Relaxed structures from a DFT study of Zn on Al's site in Ga3AlP4 (P-43m)

They can include metastable forms and reference structures, such as a clean host or a free molecule. Learned potentials proposed many of the starting structures, and made any amorphous part.

A periodic cell (Al5Ga18P24Zn, charge +2, net moment 1 μB), relaxed in DD-RSH-CAM with forces of up to 0.18 eV/Å left:
48
Lattice="-5.4595 -5.4595 5.4595 -5.4595 5.4595 5.4595 -5.4595 0 -10.9189" pbc="T T T"
P -6.873 1.328 -6.814
Ga -8.127 -2.743 -5.613
Al -5.473 -0.018 -5.456
Al -10.902 0.019 -5.425
Ga -8.101 2.744 -5.351
P -6.861 -1.409 -4.132
P -4.113 1.331 -4.121
P -9.535 1.384 -4.107
Ga -8.166 0.014 -2.774
Ga -10.843 2.789 -2.762
Ga -5.468 -2.723 -2.742
Ga -2.791 0.01 -2.719
Ga -13.608 0.138 -2.718
Ga -5.378 2.67 -2.67
Ga -11.196 -2.47 -2.467
P -6.846 -4.092 -1.405
P -9.495 -1.364 -1.375
P -4.124 -1.363 -1.354
P -12.12 1.392 -1.417
P -6.827 1.356 -1.361
P -9.537 4.131 -1.366
P -14.738 -0.884 -0.881
Zn -0.492 -0.083 -0.085
Ga -8.19 -2.77 0.009
Al -10.848 0.013 0.013
Al -5.486 -0.005 -0.006
Ga -8.197 2.73 -0.017
P -14.596 0.685 0.695
P -6.852 -1.348 1.341
P -12.102 -1.425 1.399
P -9.534 1.385 1.38
P -4.104 1.368 1.382
P -6.856 4.148 1.363
P -1.473 -1.415 1.474
Ga -5.724 2.536 2.556
Ga -5.518 -2.708 2.712
Ga -13.545 -0.13 2.721
Ga -8.206 -0.015 2.735
Ga -2.822 -0.034 2.774
P -6.937 -3.999 4.04
P -4.172 -1.39 4.129
P -9.579 -1.332 4.121
P -6.867 1.355 4.176
Al -10.946 0.017 5.444
Ga -8.248 -2.699 5.457
Ga -8.269 2.736 5.504
P -6.876 -1.326 6.816
P -9.62 1.359 6.846
